We ran r²SCAN on a (100)-oriented surface of YCu4Au (F-43m) (terminated by a half layer of Au over 2 Cu) and found that its tensile surface stress averaged over directions is 0.8 N/m. When the (21-34) surface of ZrNb3O6 (R-3) (ending in Zr0.5Nb0.5O2 (out of ZrNb3O6) over Zr0.5Nb2.5O4 (out of ZrNb3O6) and ZrNb3O6) is calculated with r²SCAN, the tensile surface stress averaged over directions is -0.2 N/m. We ran r²SCAN on the (10-11) surface of Ti2InN (P63/mmc) (ending in half a plane of N over In) and found that its tensile surface stress averaged over directions is 1.1 N/m. We ran r²SCAN on the (010) surface of SnIrS (P21/c) (ending in Sn over S) and found that its tensile surface stress averaged over directions is 0.3 N/m. We ran r²SCAN on a (110)-oriented surface of Ca5Ga3 (I4/mcm) (terminated by a half layer of Ca2Ga2 over 2 Ca) and found that its tensile surface stress averaged over directions is 0.1 N/m. We ran r²SCAN on a (11-20)-oriented surface of Sc4PdAgZn2 (R-3m) (terminated by Sc4PdAgZn2 over Sc4PdAgZn2) and found that its tensile surface stress averaged over directions is 1.3 N/m. We ran r²SCAN on a (001)-oriented surface of Cu4Mo5O17 (P-1) (terminated by Cu over O, a half layer of O and O) and found that its tensile surface stress averaged over directions is -0.6 N/m. When the (310) surface of beta-Zr (Im-3m) (ending in half a plane of Zr over Zr) is calculated with r²SCAN, the tensile surface stress averaged over directions is 0.9 N/m. We ran r²SCAN on the (110) surface of Co2FeAl (P4/mmm) (ending in Co2FeAl over Co2FeAl) and found that its tensile surface stress averaged over directions is 1.9 N/m. We ran r²SCAN on a (0001)-oriented surface of Ba2SrWO6 (R-3) (terminated by a half layer of Sr over Ba) and found that its tensile surface stress averaged over directions is 1.5 N/m. We ran r²SCAN on a (210)-oriented surface of Pd2Si (Pnma) (terminated by Si over Pd) and found that its tensile surface stress averaged over directions is 2.3 N/m. When a (11-2)-oriented surface of La5Sn2O12 (C2/m) (terminated by O over SnO4, O and 5 La) is calculated with r²SCAN, the tensile surface stress averaged over directions is 1.1 N/m. We ran r²SCAN on a (11-20)-oriented surface of ZnGaAsS (R3m) (terminated by ZnGaAsS over ZnGaAsS) and found that its tensile surface stress averaged over directions is 0.4 N/m. We ran r²SCAN+U on a (001)-oriented surface of Y2VO5 (C2/c) (terminated by YO over O) and found that its tensile surface stress averaged over directions is 0.2 N/m. When a (110)-oriented surface of KBi2CuS4 (Cmc21) (terminated by S over Bi) is calculated with r²SCAN, the tensile surface stress averaged over directions is 0.0 N/m. We ran r²SCAN+rVV10 on a (011)-oriented surface of V2O5 (Pnma) (terminated by O over V) and found that its tensile surface stress averaged over directions is -0.6 N/m. When a (101)-oriented surface of Nb2RuPtSn2 (I-42d) (terminated by a half layer of NbSn over Pt, NbSn and Ru) is calculated with r²SCAN, the tensile surface stress averaged over directions is 1.6 N/m. When a (10-11)-oriented surface of Ir2B3 (P63/mmc) (terminated by B over B and IrB) is calculated with r²SCAN, the tensile surface stress averaged over directions is 0.5 N/m. When the (110) surface of Cr3RhN (Pm-3m) (ending in half a plane of Cr over CrRhN) is calculated with r²SCAN, the tensile surface stress averaged over directions is 1.4 N/m. We ran r²SCAN on a (0001)-oriented surface of Ti5Si3 (P63/mcm) (terminated by a half layer of Ti over Ti3Si3) and found that its tensile surface stress averaged over directions is 1.4 N/m. When a (101)-oriented surface of ZrCr2 (I41/amd) (terminated by a half layer of Cr over Zr) is calculated with r²SCAN, the tensile surface stress averaged over directions is 0.4 N/m. When the (100) surface of rock-salt LaTe (Fm-3m) (ending in LaTe over LaTe) is calculated with r²SCAN+rVV10, the tensile surface stress averaged over directions is 1.4 N/m. When a (100)-oriented surface of La3Ni3Zn (Cmcm) (terminated by La3Ni3Zn over La3Ni3Zn) is calculated with r²SCAN, the tensile surface stress averaged over directions is 1.1 N/m. When a (110)-oriented surface of YNi4In (F-43m) (terminated by a half layer of Ni over YNi2In) is calculated with r²SCAN, the tensile surface stress averaged over directions is 1.9 N/m.